First-principles data

- EtOH adsorbed on amorphous SiO2 with 4.1 F per nm², coverage 0.69 per nm², intact: HSE06-D3//r2SCAN+rVV10 (remark: not checked against measurements; one small patch, and a learned potential made the glass; the surface is metastable, as it has a lower form) ΔE_ads (negative means binding) -0.51 eV
- W(CO)6 on an a-HfO2 surface with an OH density of 6.7 nm⁻², coverage 0.84 per nm², intact: RPBE-D3//r2SCAN+rVV10 (remark: not checked against measurements; one small patch, and a learned potential made the glass) ΔE_ads (negative means binding) -0.74 eV
- SiMe3(OH) adsorbed on Si(100)-(2×1), with one H on each dimer atom, coverage 0.85 per nm², intact: r2SCAN+rVV10 (remark: not checked against measurements) ΔE_ads (negative means binding) -0.37 eV
- NH2 on an a-Al2O3 surface with an OH density of 7.2 nm⁻², coverage 0.90 per nm², intact: ωB97M-V//r2SCAN+rVV10 (remark: not checked against measurements; one small patch, and a learned potential made the glass; the surface is metastable, as it has a lower form) ΔE_ads (negative means binding) -0.98 eV
- NH3 on the bare ruthenium (0001) surface, coverage 0.99 per nm², intact: rev-vdW-DF2 (remark: the same calculation in r2SCAN+rVV10 missed its lab check) ΔE_ads (negative means binding) -1.19 eV
- Al(CH3)3 on F-precovered Mo(110) (7.1 F/nm²), 1.12 nm² cell: RPBE//rev-vdW-DF2 (remark: the same calculation in rev-vdW-DF2 missed its lab check on clean surfaces; the layer rearranges into a higher form than its reference, and a lower one may exist) binding energy to the surface (negative if bound) 0.22 eV
- MeOH adsorbed on fluorinated rutile TiO2(110), with 5.2 terminal F and 5.2 bridging F per nm², coverage 0.87 per nm², intact: rev-vdW-DF2//r2SCAN+rVV10 (remark: not checked against measurements; depends on the slab's thickness; the surface is metastable, as it has a lower form) ΔE_ads (negative means binding) -0.45 eV